Sn$_{2}$Zr$_{8}$N$_{7}$ (P-3m1); r2SCAN+rVV10; ΔH$_{f}$ -1.7 eV/atom
Cu$_{3}$PdAs (P2$_{1}$/m); r²SCAN; ΔH$_{f}$ -0.1 eV/atom
MgMoO4 (R-3); r2SCAN+rVV10; ΔH$_{f}$ -2.4 eV/atom [observed: MgMoO4 (C2/m): formation enthalpy = -329.9 kcal/mol (298 K)]
Al$_{9}$Ba$_{2}$ (R-3c); r²SCAN; ΔH$_{f}$ -0.2 eV/atom
Mo$_{11}$CrLa$_{12}$N$_{36}$ (P1); r²SCAN; ΔH$_{f}$ -1.1 eV/atom
Fe$_{4}$Hf$_{4}$Ge$_{7}$ (I4/mmm); r²SCAN; ΔH$_{f}$ -0.4 eV/atom
InLa$_{3}$Te$_{2}$ (Immm); r2SCAN+rVV10; ΔH$_{f}$ -1.4 eV/atom
Ta$_{2}$Sr$_{2}$O$_{7}$ (Cmc2$_{1}$); r2SCAN+rVV10; ΔH$_{f}$ -3.4 eV/atom
Nb$_{5}$Si$_{3}$ (I4/mcm); r²SCAN; ΔH$_{f}$ -0.7 eV/atom [observed: formation enthalpy = -485.3 kJ/mol (298 K)]
LaMgAlSiN4 (I-4); r²SCAN; ΔH$_{f}$ -1.4 eV/atom
Pt$_{3}$SrO$_{6}$ (Cmmm); r²SCAN; ΔH$_{f}$ -1.2 eV/atom
Zr5Bi3O (P63/mcm); r²SCAN; ΔH$_{f}$ -0.9 eV/atom